DFT results

compound	system	method	remark	standard deviation over samples of the formation energy at the most stable site (charge +1) [eV]	standard deviation over samples of the formation energy at the most stable site (charge -1, counting only the hydride at -1) [eV]
interstitial H in amorphous In-Si-O with an In/Si atomic ratio of 5/1	Fermi level at the conduction band edge, relative to ½H2	r2SCAN	a learned potential made the glass; not checked against measurements	0.10	0.29